Computed values

Within RPBE, Cu4 cluster on Pt(111) (unreacted adsorbed state) (remark: the same calculation in r2SCAN+rVV10 missed its lab check) is found to have an energy of the heaped or upright form less the flat-lying form of 0.55 eV.